Relaxed structures from a DFT study of the P vacancy at the perfect screw dislocation in InP (F-43m)

They can include metastable forms and reference structures, such as a clean host or a free molecule. Learned potentials proposed many of the starting structures, and made any amorphous part.

The defect in the dipole's cell (In288P287, charge +2, net moment 1 μB), relaxed in r2SCAN:
575
Lattice="22.1075 -20.4519 2.0873 21.4886 20.4519 -2.0897 0 0 16.707" pbc="T T T"
In 31.327 10.644 -1.036
P 14.397 9.728 -0.795
P 28.913 9.813 -0.816
In 14.39 7.167 -0.705
P 26.508 6.431 -0.631
P 21.649 9.809 -0.571
In 16.805 10.593 -0.632
In 24.059 10.68 -0.622
P 16.802 13.152 -0.589
In 26.462 14.106 -0.643
P 19.253 6.38 -0.546
In 21.657 7.254 -0.535
P 24.05 13.236 -0.538
In 19.209 14.026 -0.5
In 19.28 3.829 -0.39
P 19.179 16.58 -0.324
In 21.58 17.465 -0.312
P 39.938 -0.476 0.046
In 17.105 0.41 -0.044
In 34.884 0.355 0.04
In 42.336 0.418 0.038
P 21.47 20.01 -0.014
In 6.011 0.494 0.113
P 26.79 -3.776 0.413
In 14.7 -3.071 0.413
P 5.913 3.034 0.419
In 29.186 -2.868 0.52
In 37.426 3.772 0.45
P 35.002 2.897 0.625
P 12.348 -4.044 0.739
In 8.323 3.842 0.682
In 12.287 -6.56 0.816
P 8.328 6.412 0.787
P 31.636 -7.215 0.875
In 32.565 7.223 0.889
P 10.75 9.774 1.025
P 32.553 9.78 1.015
In 30.167 3.768 1.111
In 10.745 7.203 1.135
P 9.84 -7.252 1.179
P 30.166 6.342 1.165
In 34.039 -6.393 1.251
In 13.173 10.581 1.256
In 27.699 10.693 1.296
P 33.993 -3.758 1.373
P 13.23 2.891 1.379
P 15.615 6.342 1.419
P 27.699 13.254 1.405
P 11.148 -0.611 1.524
In 18.023 7.207 1.525
In 25.282 7.282 1.46
P 18.018 9.765 1.471
P 25.284 9.837 1.45
In 20.426 10.636 1.519
In 15.588 14.003 1.487
P 4.939 -3.788 1.649
In 7.337 -2.878 1.567
P 27.763 3.013 1.562
In 15.625 3.782 1.579
P 22.878 6.41 1.558
P 20.413 13.193 1.587
In 22.821 14.067 1.571
In 36.448 -3.004 1.674
P 20.5 2.97 1.727
In 22.894 3.858 1.7
P 22.781 16.619 1.759
In 27.905 0.483 1.868
P 25.501 -0.405 2.031
In 13.458 0.383 2.004
P 18.215 -0.46 2.111
P 36.229 -0.466 2.075
In 20.606 0.428 2.055
In 38.686 0.401 2.131
In 2.367 0.453 2.091
P 7.227 -0.358 2.179
P 20.794 -17.485 2.406
In 23.201 -16.602 2.415
P 23.127 -3.824 2.392
In 18.285 -3.01 2.386
In 25.526 -2.945 2.446
P 15.887 -3.889 2.526
P 38.65 2.939 2.506
In 4.714 3.872 2.524
P 23.178 -14.046 2.565
In 18.339 -13.249 2.605
In 25.587 -13.18 2.646
In 20.743 -9.817 2.615
P 20.738 -7.257 2.559
In 23.144 -6.383 2.57
P 15.923 -14.12 2.708
P 18.333 -10.69 2.666
P 25.589 -10.616 2.675
P 28.005 -7.181 2.732
In 15.895 -6.444 2.664
P 30.447 -3.756 2.734
In 11.035 -3.017 2.698
In 27.996 -9.749 2.821
P 9.551 3.121 2.843
In 33.849 3.803 2.805
In 13.489 -9.855 2.878
P 13.49 -7.302 2.919
In 30.424 -6.349 2.924
P 33.787 6.357 2.939
In 9.476 0.584 3.095
In 31.334 10.669 3.136
P 35.288 -7.304 3.318
In 8.627 -6.33 3.312
P 31.379 3.103 3.281
P 11.984 6.344 3.273
In 28.928 7.246 3.274
P 28.922 9.81 3.343
In 11.987 3.77 3.393
P 14.381 9.763 3.391
P 8.661 -3.758 3.518
P 26.514 6.424 3.532
In 14.392 7.196 3.477
In 16.797 10.606 3.546
In 26.458 14.095 3.524
In 32.798 -3.071 3.573
P 19.242 6.363 3.63
In 21.647 7.242 3.639
P 21.645 9.798 3.604
In 24.053 10.671 3.55
P 16.785 13.168 3.591
P 24.047 13.226 3.635
P 37.674 -3.89 3.731
P 16.853 2.923 3.715
In 26.515 3.875 3.65
In 19.196 14.036 3.683
In 3.697 -2.951 3.785
P 24.126 3 3.796
In 19.258 3.806 3.785
In 40.08 -3.012 3.863
P 19.155 16.592 3.864
In 21.561 17.473 3.875
P 21.855 -0.437 4.139
P 28.936 -0.422 4.128
In 16.898 0.386 4.133
In 24.241 0.459 4.084
In 31.108 0.779 4.095
P 14.461 -0.484 4.249
P 39.983 -0.464 4.151
P 3.518 -0.418 4.172
In 42.383 0.421 4.185
P 21.443 20.018 4.191
In 35.307 0.424 4.318
In 5.894 0.451 4.255
P 24.418 -17.453 4.484
In 19.579 -16.641 4.519
P 19.507 -3.866 4.48
In 21.902 -2.984 4.455
In 19.525 -6.421 4.643
P 26.736 -3.796 4.597
In 14.633 -3.029 4.587
P 5.937 3.015 4.598
In 37.461 3.806 4.648
P 19.554 -14.085 4.678
P 26.799 -14.024 4.741
In 21.964 -13.211 4.66
P 21.955 -10.652 4.706
P 17.121 -7.294 4.736
P 24.357 -7.223 4.681
In 29.144 -2.968 4.737
In 14.723 -13.265 4.83
In 17.126 -9.848 4.767
In 24.365 -9.786 4.75
In 26.763 -6.363 4.788
P 35.049 2.925 4.838
In 29.208 -13.179 4.929
P 14.718 -10.717 4.924
P 29.207 -10.62 4.925
P 12.193 -3.775 4.887
P 33.016 -0.648 4.867
In 8.322 3.957 4.904
In 12.231 -6.367 4.984
P 8.313 6.491 4.978
P 31.635 -7.258 5.052
In 32.571 7.24 5.07
In 31.628 -9.825 5.161
P 10.751 9.783 5.205
P 32.552 9.794 5.187
In 10.753 7.217 5.31
P 9.834 -7.219 5.358
In 34.08 -6.577 5.42
In 30.075 3.941 5.434
P 30.135 6.466 5.379
P 34.145 -4.045 5.515
In 13.17 10.588 5.474
In 27.69 10.685 5.455
P 13.215 2.828 5.591
P 15.609 6.319 5.592
In 25.28 7.274 5.629
P 18.016 9.76 5.643
P 25.279 9.827 5.62
P 27.682 13.241 5.578
In 7.359 -2.923 5.719
P 22.877 6.403 5.727
In 18.018 7.197 5.702
In 20.426 10.634 5.694
In 15.578 13.99 5.688
In 22.827 14.07 5.744
P 4.945 -3.804 5.819
P 27.707 3.04 5.772
In 15.614 3.751 5.768
P 20.417 13.193 5.759
In 36.507 -3.073 5.852
P 20.498 2.967 5.893
In 22.892 3.852 5.869
P 22.791 16.625 5.93
In 9.451 0.547 6.049
P 18.208 -0.475 6.198
In 20.591 0.421 6.174
In 27.709 0.515 6.164
P 36.568 -0.535 6.267
P 7.108 -0.418 6.309
P 25.361 -0.417 6.252
In 38.909 0.407 6.317
In 2.355 0.45 6.31
In 13.359 0.346 6.438
In 18.27 -3.019 6.54
P 20.802 -17.486 6.579
In 23.205 -16.608 6.587
P 23.103 -3.833 6.58
In 25.498 -2.959 6.642
P 23.181 -14.052 6.74
P 20.73 -7.258 6.745
P 15.875 -3.902 6.656
P 38.693 2.935 6.681
In 4.71 3.868 6.677
In 18.348 -13.236 6.785
In 25.588 -13.185 6.825
In 20.743 -9.815 6.796
In 15.894 -6.455 6.822
In 23.135 -6.391 6.753
P 15.935 -14.097 6.899
P 18.333 -10.681 6.851
P 25.578 -10.627 6.851
P 27.98 -7.221 6.903
P 30.412 -3.836 6.895
In 13.487 -9.849 7.015
In 27.99 -9.784 6.993
P 13.48 -7.296 7.014
P 9.539 2.984 6.973
In 33.776 3.805 6.998
In 30.396 -6.405 7.092
In 11.042 -3.126 7.13
P 32.994 -0.678 7.098
P 33.775 6.36 7.118
In 31.327 10.656 7.32
P 11.969 6.337 7.446
In 8.607 -6.352 7.501
In 32.837 -3.208 7.51
P 31.335 3.028 7.467
In 11.938 3.77 7.546
In 28.882 7.319 7.488
P 28.9 9.859 7.529
P 35.271 -7.303 7.575
P 11.153 -0.61 7.613
P 14.396 9.726 7.568
P 8.612 -3.795 7.73
P 26.489 6.442 7.72
In 14.39 7.165 7.653
In 16.804 10.594 7.727
In 24.063 10.674 7.727
In 26.465 14.1 7.703
P 19.258 6.375 7.806
In 21.664 7.246 7.817
P 21.654 9.803 7.779
P 16.796 13.154 7.775
P 24.052 13.231 7.812
P 16.892 2.935 7.898
In 26.475 3.897 7.867
In 19.203 14.027 7.859
P 37.655 -3.907 7.965
In 3.709 -2.94 7.955
P 24.091 3.004 7.985
In 19.287 3.822 7.964
P 19.165 16.581 8.043
In 40.056 -3.018 8.066
In 21.567 17.464 8.05
P 21.741 -0.441 8.325
P 28.875 -0.444 8.302
In 35.195 0.342 8.251
In 17.116 0.407 8.307
In 24.111 0.462 8.289
In 31.154 0.623 8.317
P 14.781 -0.528 8.401
P 39.967 -0.477 8.431
P 3.597 -0.402 8.36
In 42.358 0.416 8.412
P 21.451 20.007 8.378
In 6.003 0.492 8.472
In 21.866 -2.986 8.634
P 24.412 -17.452 8.665
In 19.604 -16.626 8.7
P 19.47 -3.865 8.656
In 21.973 -13.209 8.836
In 19.505 -6.421 8.823
P 26.728 -3.814 8.771
In 14.703 -3.069 8.766
P 5.911 3.032 8.776
In 37.43 3.765 8.799
P 19.565 -14.077 8.854
P 26.801 -14.025 8.92
P 21.958 -10.654 8.883
In 17.11 -9.843 8.949
In 24.365 -9.79 8.929
P 17.097 -7.286 8.917
P 24.353 -7.231 8.859
In 29.135 -2.971 8.888
In 14.709 -13.243 9.012
In 26.759 -6.376 8.961
P 35.017 2.843 8.961
In 8.322 3.84 9.037
In 29.204 -13.161 9.14
P 14.69 -10.685 9.1
P 29.209 -10.604 9.115
P 12.351 -4.04 9.092
P 8.327 6.41 9.143
P 31.628 -7.243 9.231
In 12.289 -6.556 9.17
In 31.637 -9.814 9.345
In 32.562 7.245 9.254
P 10.75 9.77 9.382
P 32.555 9.8 9.371
P 9.841 -7.242 9.532
P 30.118 6.505 9.546
In 10.745 7.201 9.491
In 34.023 -6.401 9.614
In 30.077 3.984 9.553
In 13.17 10.584 9.619
P 33.982 -3.809 9.736
P 13.233 2.891 9.734
In 27.694 10.706 9.659
P 15.619 6.339 9.774
In 25.281 7.287 9.827
P 18.022 9.761 9.825
P 25.284 9.841 9.806
P 27.699 13.265 9.76
In 7.338 -2.878 9.919
P 11.153 -0.609 9.877
P 27.718 3.033 9.935
In 15.63 3.779 9.935
P 22.879 6.408 9.916
In 18.029 7.202 9.879
In 20.431 10.632 9.872
P 20.417 13.189 9.939
In 15.579 14.011 9.851
In 22.825 14.062 9.922
P 4.941 -3.792 9.999
In 36.415 -3.029 10.035
P 20.501 2.967 10.089
In 22.895 3.855 10.075
P 22.783 16.614 10.111
In 27.625 0.491 10.315
P 25.291 -0.426 10.407
In 13.465 0.383 10.358
In 20.602 0.426 10.433
P 18.212 -0.462 10.473
P 36.204 -0.497 10.452
P 7.228 -0.358 10.533
In 2.352 0.448 10.462
In 38.651 0.38 10.505
P 23.086 -3.842 10.748
In 18.284 -3.012 10.744
P 20.804 -17.487 10.766
In 23.207 -16.603 10.772
In 25.478 -2.961 10.804
P 23.179 -14.048 10.921
P 20.722 -7.267 10.915
In 23.125 -6.397 10.926
P 15.886 -3.888 10.882
P 38.643 2.924 10.857
In 4.712 3.871 10.882
In 18.337 -13.254 10.959
In 25.587 -13.185 11.002
P 18.327 -10.696 11.021
P 25.583 -10.623 11.03
In 20.736 -9.825 10.97
In 15.897 -6.442 11.02
P 15.922 -14.128 11.059
P 27.991 -7.197 11.083
P 30.427 -3.794 11.053
In 11.039 -3.014 11.052
In 33.819 3.781 11.14
In 13.492 -9.846 11.235
In 27.99 -9.76 11.174
P 9.552 3.122 11.197
P 13.492 -7.295 11.274
In 30.409 -6.369 11.27
P 33.789 6.344 11.281
In 9.479 0.585 11.446
In 31.336 10.681 11.496
In 31.164 0.619 11.557
P 31.354 3.131 11.566
P 11.985 6.344 11.629
P 35.283 -7.303 11.681
In 8.629 -6.325 11.666
In 11.988 3.77 11.748
In 28.909 7.299 11.691
P 14.385 9.762 11.746
P 28.916 9.851 11.721
In 32.754 -2.952 11.844
In 14.395 7.194 11.831
P 8.664 -3.754 11.87
P 26.506 6.44 11.906
In 16.801 10.606 11.898
In 24.057 10.671 11.909
P 16.79 13.167 11.943
In 26.463 14.093 11.884
In 26.521 3.889 12.039
P 19.246 6.36 11.986
In 21.651 7.241 11.999
P 21.649 9.797 11.958
P 24.051 13.225 11.989
In 19.2 14.035 12.033
P 37.645 -3.881 12.109
In 3.699 -2.957 12.137
P 16.857 2.922 12.073
In 19.262 3.804 12.147
In 40.05 -3.011 12.227
P 24.131 3.005 12.175
P 19.154 16.591 12.212
In 21.56 17.47 12.225
P 28.943 -0.365 12.364
P 3.522 -0.423 12.53
P 21.844 -0.434 12.532
In 16.903 0.386 12.497
In 24.226 0.465 12.529
P 21.435 20.015 12.54
P 14.465 -0.483 12.607
P 39.898 -0.469 12.561
In 42.315 0.412 12.566
In 5.897 0.451 12.609
In 35.05 0.336 12.676
P 24.416 -17.455 12.844
P 19.504 -3.868 12.841
In 21.898 -2.982 12.824
In 19.569 -16.648 12.871
P 26.718 -3.795 12.942
In 14.637 -3.028 12.944
P 19.55 -14.092 13.032
In 21.96 -13.214 13.015
P 24.354 -7.224 13.034
In 19.523 -6.422 13.003
In 29.099 -2.885 12.972
P 32.716 -0.637 13.031
P 5.939 3.015 12.954
In 37.422 3.775 12.987
P 26.799 -14.024 13.097
P 21.953 -10.655 13.061
In 17.125 -9.851 13.124
In 24.362 -9.786 13.104
P 17.12 -7.296 13.093
In 26.759 -6.357 13.132
In 14.721 -13.271 13.182
P 12.196 -3.77 13.243
P 35.018 2.884 13.166
In 29.208 -13.177 13.284
P 14.718 -10.721 13.276
P 29.209 -10.616 13.279
In 12.234 -6.362 13.34
In 8.323 3.959 13.258
P 8.316 6.495 13.332
P 31.64 -7.249 13.401
In 32.568 7.233 13.413
In 31.631 -9.817 13.514
P 32.555 9.79 13.537
P 10.752 9.792 13.559
P 9.836 -7.209 13.714
P 30.154 6.412 13.73
In 10.754 7.223 13.664
In 34.077 -6.53 13.767
P 34.111 -3.976 13.816
In 30.151 3.857 13.764
In 13.17 10.599 13.821
In 27.69 10.69 13.838
P 13.213 2.828 13.945
P 15.61 6.317 13.945
P 27.682 13.244 13.946
In 25.28 7.281 14
P 18.019 9.759 13.994
P 25.278 9.834 13.985
In 20.428 10.634 14.046
In 15.584 13.997 14.034
In 7.363 -2.923 14.071
P 27.762 3.025 14.126
In 15.613 3.751 14.121
P 22.877 6.409 14.092
In 18.018 7.197 14.054
P 20.422 13.192 14.109
In 22.831 14.069 14.096
P 4.951 -3.806 14.172
In 36.468 -3.033 14.225
In 22.898 3.857 14.239
P 20.503 2.969 14.258
P 22.799 16.624 14.276
In 9.455 0.548 14.398
In 27.936 0.496 14.55
P 18.214 -0.472 14.568
P 25.514 -0.381 14.628
In 20.598 0.424 14.564
P 36.311 -0.514 14.71
P 7.114 -0.418 14.66
In 38.712 0.382 14.71
In 2.349 0.45 14.66
In 13.356 0.346 14.792
P 20.785 -17.491 14.937
In 23.193 -16.612 14.943
P 23.129 -3.819 14.939
In 18.273 -3.016 14.902
P 15.878 -3.901 15.013
In 25.524 -2.923 15
P 38.654 2.927 15.035
In 4.708 3.871 15.03
P 23.178 -14.054 15.095
In 18.338 -13.245 15.138
P 20.74 -7.254 15.1
In 23.146 -6.378 15.109
P 15.927 -14.118 15.248
In 25.587 -13.181 15.18
P 18.334 -10.687 15.206
P 25.584 -10.619 15.204
In 20.743 -9.813 15.151
In 15.895 -6.454 15.178
P 30.382 -3.79 15.202
In 27.997 -9.771 15.345
P 27.99 -7.201 15.25
P 9.54 2.984 15.325
In 33.789 3.825 15.314
In 13.489 -9.851 15.367
P 13.481 -7.297 15.368
In 30.406 -6.385 15.433
In 11.041 -3.126 15.485
P 33.788 6.373 15.461
P 31.443 2.832 15.712
In 32.797 -3.338 15.845
In 31.951 0.239 15.847
P 11.969 6.34 15.798
In 28.922 7.259 15.846
P 35.274 -7.285 15.913
In 8.607 -6.351 15.86
In 11.938 3.772 15.898
P 11.15 -0.611 15.968
P 8.612 -3.794 16.086
In 26.511 3.883 16.193
P 37.656 -3.897 16.306
In 3.715 -2.939 16.305
P 16.887 2.937 16.252
P 24.121 3.001 16.34
In 40.06 -3.019 16.413
P 29.384 -0.358 16.6
P 3.607 -0.401 16.701
P 21.817 -0.426 16.688
In 24.216 0.456 16.652
P 14.774 -0.53 16.757
P 24.409 -17.451 17.017
P 19.489 -3.855 17.011
In 21.888 -2.974 16.99
In 19.574 -16.64 17.051
P 19.557 -14.086 17.207
In 21.966 -13.209 17.189
P 21.965 -10.649 17.236
P 24.379 -7.212 17.211
In 19.514 -6.412 17.176
P 26.803 -14.02 17.273
In 17.115 -9.838 17.301
In 24.373 -9.776 17.282
P 17.106 -7.28 17.271
In 26.788 -6.343 17.315
In 14.718 -13.24 17.359
In 29.206 -13.153 17.493
P 14.697 -10.681 17.452
P 29.214 -10.592 17.468
In 31.641 -9.797 17.697
